First-principles data

When V2Co (Fm-3m) is calculated with PBE, the lowest zone-centre optic mode frequency (negative when imaginary) is 217.6 cm-1.
We ran PET-MAD-S 1.6 (machine-learned potential) on HgPbS2 (R-3m) and found that its lowest zone-centre optic mode frequency (negative when imaginary) is 50.77 cm-1.